Simulation summary

formula; symmetry; system; theory; remark; result; lab value
monoclinic Al2ZnSnN4; Pm, no. 6; -; PBEsol; -; mean distance between the aluminum site and the 4 closest atoms 1.931 Å; -
rhombohedral Ga2YB2N5; R3m, no. 160; -; PBEsol; -; electron effective mass 0.37 m_e; -
orthorhombic TaWIrCo5; Amm2, no. 38; -; HSE06; -; formation energy per atom 0.2 eV/atom; -
coesite (SiO2); -; -0.8% uniaxial strain along [001]; PBEsol; -; electron effective mass 0.47 m_e; SiO2 (amorphous): electron mass 0.5 m_e (film, tunnelling effective mass, thermally grown thin oxide, Fowler-Nordheim tunnelling)
cubic ZrAgF6; Fm-3m, no. 225; -; r2SCAN; -; DOS near E_F (about ±0.2 eV) 0.736 states/eV per atom; -
tetragonal Y2FeO4; I4/mmm, no. 139; at 2 GPa; r2SCAN; -; relative change in volume ΔV/V_0 -1.133 %; -
hexagonal W2MoSe6; P-6m2, no. 187; -; rev-vdW-DF2; -; mean atomic volume 21 Å³ per atom; -
rhombohedral Mg2Ir3Ga; R-3m, no. 166; -; HSE06; without LO-TO splitting; highest Γ-point phonon frequency 327 1/cm; -
L12 CoPt3; -; +1% biaxial strain in the (110) plane; PBEsol; -; "DOS near E_F (about ±0.2 eV) 1.379 states/eV per atom; average electron speed at the Fermi level 3.267 10⁵ m/s; spin polarization ratio near the Fermi energy -42.40 %; maximum site-projected spin moment 2.045 μ_B; total energy per atom referenced to zero strain 3.393 meV/atom; average in-plane stress (σ_xx + σ_yy)/2 (tensile > 0) 4.537 GPa"; unstrained CoPt3 (L1_2 ordered, Pm-3m): ordered moment 1.64 μB (for Co, bulk, chemically ordered, polarized neutron scattering)
BaSrRhH5; Imm2; -; EV93; doubtful; "relative permittivity ε_r (electronic contribution, averaged over directions) 6.863; static refractive index n(0) averaged over directions 2.620"; -
rhombohedral LuRhH6; R-3m, no. 166; -; MS0; -; mean atomic volume 8 Å³ per atom; -
L12 TiPd3; Pm-3m, no. 221; -; HSE06; -; minimum optical phonon frequency ω_min at the Γ point (imaginary modes negative) 127.0 1/cm; -